* the gas-phase protolysis Al(CH3CH(CH3)O)(CH3)2 + CH3CH2OH → Al(CH3CH2O)(CH3)2 + CH3CH(CH3)OH: transition-state theory with Eckart tunneling on PW6B95-D3(BJ)//ωB97X-D3(BJ) (remark: the same calculation in ωB97M-V missed its lab check on rates; overstated, as the saddle lies below the reactants) log10 of the rate constant in cm³ molecule⁻¹ s⁻¹ (100 °C, high-pressure limit) -9.7, log10 of the rate constant in cm³ molecule⁻¹ s⁻¹ (200 °C, high-pressure limit) -9.9, log10 of the rate constant in cm³ molecule⁻¹ s⁻¹ (300 °C, high-pressure limit) -10.6, log10 of the rate constant in cm³ molecule⁻¹ s⁻¹ (400 °C, high-pressure limit) -11.3
* gas-phase reaction TaClF4 + HCl → TaCl2F3 + HF: transition-state theory with Eckart tunneling on CCSD(T)//ωB97X-D3(BJ) (remark: the same calculation in ωB97M-V missed its lab check on rates; its basis overbinds saddles with such heavy atoms, so the barrier is probably too low) log10 of the rate constant in cm³ molecule⁻¹ s⁻¹ (100 °C, high-pressure limit) -16.9, log10 of the rate constant in cm³ molecule⁻¹ s⁻¹ (200 °C, high-pressure limit) -16.2, log10 of the rate constant in cm³ molecule⁻¹ s⁻¹ (300 °C, high-pressure limit) -15.7, log10 of the rate constant in cm³ molecule⁻¹ s⁻¹ (400 °C, high-pressure limit) -15.3
* gas-phase protolysis Ti(CH3)2Cp2 + HCOOH → Ti(HCOO)(CH3)2Cp + CpH: transition-state theory with Eckart tunneling on PBE0-D3(BJ)//ωB97X-D3(BJ) (remark: the same calculation in ωB97M-V missed its lab check on rates; part of the path wasn't followed, so the barrier may be higher) log10 of the rate constant in cm³ molecule⁻¹ s⁻¹ (100 °C, high-pressure limit) -26.1, log10 of the rate constant in cm³ molecule⁻¹ s⁻¹ (200 °C, high-pressure limit) -23.8, log10 of the rate constant in cm³ molecule⁻¹ s⁻¹ (300 °C, high-pressure limit) -22.2, log10 of the rate constant in cm³ molecule⁻¹ s⁻¹ (400 °C, high-pressure limit) -21.0
* gas-phase reaction BCl2OCH3 + CH3OH → BCl(OCH3)2 + HCl: transition-state theory with Eckart tunneling on r²SCAN-D4//ωB97X-D3(BJ) (remark: the same calculation in ωB97M-V missed its lab check on rates) log10 of the rate constant in cm³ molecule⁻¹ s⁻¹ (100 °C, high-pressure limit) -16.5, log10 of the rate constant in cm³ molecule⁻¹ s⁻¹ (200 °C, high-pressure limit) -16.2, log10 of the rate constant in cm³ molecule⁻¹ s⁻¹ (300 °C, high-pressure limit) -15.9, log10 of the rate constant in cm³ molecule⁻¹ s⁻¹ (400 °C, high-pressure limit) -15.6
* gas-phase reaction Pt(CH3O)Cl(CO)2 + CH3OH → Pt(CH3O)2(CO)2 + HCl: transition-state theory with Eckart tunneling on r²SCAN-D4//ωB97X-D3(BJ) (remark: the same calculation in ωB97M-V missed its lab check on rates; a lower saddle may exist) log10 of the rate constant in cm³ molecule⁻¹ s⁻¹ (100 °C, high-pressure limit) -21.2, log10 of the rate constant in cm³ molecule⁻¹ s⁻¹ (200 °C, high-pressure limit) -19.8, log10 of the rate constant in cm³ molecule⁻¹ s⁻¹ (300 °C, high-pressure limit) -18.9, log10 of the rate constant in cm³ molecule⁻¹ s⁻¹ (400 °C, high-pressure limit) -18.2
* gas-phase reaction SiBr4 + (CH3)2NNH2 → SiBr3NHN(CH3)2 + HBr: transition-state theory with Eckart tunneling on PBE0-D3(BJ)//ωB97X-D3(BJ) (remark: the same calculation in ωB97M-V missed its lab check on rates; part of the path wasn't followed, so the barrier may be higher) log10 of the rate constant in cm³ molecule⁻¹ s⁻¹ (100 °C, high-pressure limit) -21.9, log10 of the rate constant in cm³ molecule⁻¹ s⁻¹ (200 °C, high-pressure limit) -20.5, log10 of the rate constant in cm³ molecule⁻¹ s⁻¹ (300 °C, high-pressure limit) -19.6, log10 of the rate constant in cm³ molecule⁻¹ s⁻¹ (400 °C, high-pressure limit) -19.0
* the gas-phase protolysis TaI5 + (CH3)3CNH2 → Ta((CH3)3CNH)I4 + HI: transition-state theory with Eckart tunneling on PBE0-D3(BJ)//ωB97X-D3(BJ) (remark: the same calculation in ωB97M-V missed its lab check on rates) log10 of the rate constant in cm³ molecule⁻¹ s⁻¹ (100 °C, high-pressure limit) -20.5, log10 of the rate constant in cm³ molecule⁻¹ s⁻¹ (200 °C, high-pressure limit) -19.5, log10 of the rate constant in cm³ molecule⁻¹ s⁻¹ (300 °C, high-pressure limit) -18.8, log10 of the rate constant in cm³ molecule⁻¹ s⁻¹ (400 °C, high-pressure limit) -18.3
* gas-phase reaction IrCl3 + HCOOH → Ir(HCOO)Cl2 + HCl: transition-state theory with Eckart tunneling on PW6B95-D3(BJ)//ωB97X-D3(BJ) (remark: the same calculation in ωB97M-V missed its lab check on rates; overstated, as the saddle lies below the reactants; strong spin-orbit coupling is left out) log10 of the rate constant in cm³ molecule⁻¹ s⁻¹ (100 °C, high-pressure limit) -14.9, log10 of the rate constant in cm³ molecule⁻¹ s⁻¹ (200 °C, high-pressure limit) -14.8, log10 of the rate constant in cm³ molecule⁻¹ s⁻¹ (300 °C, high-pressure limit) -14.7, log10 of the rate constant in cm³ molecule⁻¹ s⁻¹ (400 °C, high-pressure limit) -14.6
* gas-phase reaction of Ta(CH3)3Cl2 with CH3C(O)OH to form Ta(CH3C(O)O)(CH3)3Cl by proton transfer and HCl elimination: transition-state theory with Eckart tunneling on PBE0-D3(BJ)//ωB97X-D3(BJ) (remark: the same calculation in ωB97M-V missed its lab check on rates) log10 of the rate constant in cm³ molecule⁻¹ s⁻¹ (100 °C, high-pressure limit) -15.2, log10 of the rate constant in cm³ molecule⁻¹ s⁻¹ (200 °C, high-pressure limit) -15.2, log10 of the rate constant in cm³ molecule⁻¹ s⁻¹ (300 °C, high-pressure limit) -15.2, log10 of the rate constant in cm³ molecule⁻¹ s⁻¹ (400 °C, high-pressure limit) -15.1
* gas-phase protolysis SiH(N(CH3)2)3 + PH3 → CH3N(CH3)SiH(PH2)N(CH3)CH3 + HN(CH3)2: transition-state theory with Eckart tunneling on PBE0-D3(BJ)//ωB97X-D3(BJ) (remark: the same calculation in ωB97M-V missed its lab check on rates) log10 of the rate constant in cm³ molecule⁻¹ s⁻¹ (100 °C, high-pressure limit) -32.4, log10 of the rate constant in cm³ molecule⁻¹ s⁻¹ (200 °C, high-pressure limit) -28.5, log10 of the rate constant in cm³ molecule⁻¹ s⁻¹ (300 °C, high-pressure limit) -25.9, log10 of the rate constant in cm³ molecule⁻¹ s⁻¹ (400 °C, high-pressure limit) -24.0
* gas-phase ligand exchange Cu(iPr-amd) + SiCl4 → CuCl + SiCl3N(C(CH3)(NCH(CH3)2))(CH(CH3)2), iPr-amd: N,N'-diisopropylacetamidinate: transition-state theory with Eckart tunneling on PBE0-D3(BJ)//ωB97X-D3(BJ) (remark: not checked against measurements; overstated, as the saddle lies below the reactants; the pair may be trapped as a complex) log10 of the rate constant in cm³ molecule⁻¹ s⁻¹ (100 °C, high-pressure limit) -16.0, log10 of the rate constant in cm³ molecule⁻¹ s⁻¹ (200 °C, high-pressure limit) -16.0, log10 of the rate constant in cm³ molecule⁻¹ s⁻¹ (300 °C, high-pressure limit) -16.0, log10 of the rate constant in cm³ molecule⁻¹ s⁻¹ (400 °C, high-pressure limit) -15.9
* the gas-phase protolysis Si(CH3)4 + HI → SiI(CH3)3 + CH4: transition-state theory with Eckart tunneling on PW6B95-D3(BJ)//ωB97X-D3(BJ) (remark: the same calculation in ωB97M-V missed its lab check on rates) log10 of the rate constant in cm³ molecule⁻¹ s⁻¹ (100 °C, high-pressure limit) -31.2, log10 of the rate constant in cm³ molecule⁻¹ s⁻¹ (200 °C, high-pressure limit) -27.2, log10 of the rate constant in cm³ molecule⁻¹ s⁻¹ (300 °C, high-pressure limit) -24.7, log10 of the rate constant in cm³ molecule⁻¹ s⁻¹ (400 °C, high-pressure limit) -22.9
* gas-phase ligand exchange between TiH3F and SiH4 to form TiH4 and SiH3F: transition-state theory with Eckart tunneling on r²SCAN-D4//ωB97X-D3(BJ) (remark: not checked against measurements) log10 of the rate constant in cm³ molecule⁻¹ s⁻¹ (100 °C, high-pressure limit) -27.9, log10 of the rate constant in cm³ molecule⁻¹ s⁻¹ (200 °C, high-pressure limit) -24.0, log10 of the rate constant in cm³ molecule⁻¹ s⁻¹ (300 °C, high-pressure limit) -21.5, log10 of the rate constant in cm³ molecule⁻¹ s⁻¹ (400 °C, high-pressure limit) -19.9
* vapor-phase conversion of IrCl3 into IrH(OH)Cl3 via H2O oxidative addition: transition-state theory with Eckart tunneling on CCSD(T)//ωB97X-D3(BJ) (remark: the same calculation in ωB97M-V missed its lab check on rates; may be far slower at low pressure; the pair may be trapped as a complex; strong spin-orbit coupling is left out; its basis overbinds saddles with such heavy atoms, so the barrier is probably too low) log10 of the rate constant in cm³ molecule⁻¹ s⁻¹ (100 °C, high-pressure limit) -21.7, log10 of the rate constant in cm³ molecule⁻¹ s⁻¹ (200 °C, high-pressure limit) -20.0, log10 of the rate constant in cm³ molecule⁻¹ s⁻¹ (300 °C, high-pressure limit) -18.8, log10 of the rate constant in cm³ molecule⁻¹ s⁻¹ (400 °C, high-pressure limit) -17.9
* the gas-phase protolysis WOF4 + (CH3)2NNH2 → WO(CH3N(CH3)NH)F3 + HF: transition-state theory with Eckart tunneling on CCSD(T)//ωB97X-D3(BJ) (remark: the same calculation in ωB97M-V missed its lab check on rates; overstated, as the saddle lies below the reactants; its basis overbinds saddles with such heavy atoms, so the barrier is probably too low) log10 of the rate constant in cm³ molecule⁻¹ s⁻¹ (100 °C, high-pressure limit) -12.5, log10 of the rate constant in cm³ molecule⁻¹ s⁻¹ (200 °C, high-pressure limit) -13.1, log10 of the rate constant in cm³ molecule⁻¹ s⁻¹ (300 °C, high-pressure limit) -13.5, log10 of the rate constant in cm³ molecule⁻¹ s⁻¹ (400 °C, high-pressure limit) -13.7
* gas-phase reaction In(CH3)(OH)2 + H2O → In(OH)3 + CH4: transition-state theory with Eckart tunneling on CCSD(T)//ωB97X-D3(BJ) (remark: the same calculation in ωB97M-V missed its lab check on rates; its basis overbinds saddles with such heavy atoms, so the barrier is probably too low) log10 of the rate constant in cm³ molecule⁻¹ s⁻¹ (100 °C, high-pressure limit) -24.2, log10 of the rate constant in cm³ molecule⁻¹ s⁻¹ (200 °C, high-pressure limit) -22.0, log10 of the rate constant in cm³ molecule⁻¹ s⁻¹ (300 °C, high-pressure limit) -20.5, log10 of the rate constant in cm³ molecule⁻¹ s⁻¹ (400 °C, high-pressure limit) -19.4